DFT results

HSE06 gives Ba₂CoNaN (No. 123) a formation energy of 0.06 eV atom⁻¹.
optB88-vdW predicts that Sr4Ir4Ga2SnGe (I4mm) (remark: doubtful: it includes the strain energy of another functional's geometry) has a formation energy of -0.58 eV atom⁻¹.
r²SCAN+D3(BJ) predicts that VSSe (No. 8) has a formation energy of -0.97 eV atom⁻¹.
r2SCAN gives HfNb2NiSi4 (Pm) a formation energy of -0.50 eV atom⁻¹.
rev-vdW-DF2 gives Zr₄PbSiN₂ (No. 10) (remark: doubtful: it includes the strain energy of another functional's geometry) a formation energy of -1.09 eV atom⁻¹.
HSE06 predicts that Ta8N (P42/mnm) has a formation energy of -0.36 eV atom⁻¹.
r2SCAN gives TlAgPtF₆ (No. 149) a formation energy of -1.62 eV atom⁻¹.
PBEsol gives BaLaSe2F (P4/nmm) a formation energy of -2.54 eV atom⁻¹.
r2SCAN gives Cu₂FeGeSe₄ (No. 31) (remark: not the ground state; doubtful: it includes the strain energy of another functional's geometry) a formation energy of -0.31 eV atom⁻¹.
r2SCAN gives Zn₄SeTe₃ (No. 65) a formation energy of -0.28 eV atom⁻¹.
PBEsol predicts that Ga₁₃P₂ (No. 166) has a formation energy of 0.07 eV atom⁻¹.
SevenNet-l3i5 (machine-learned potential) predicts that Ba₃SeO₆ (No. 148) has a formation energy of -2.00 eV atom⁻¹.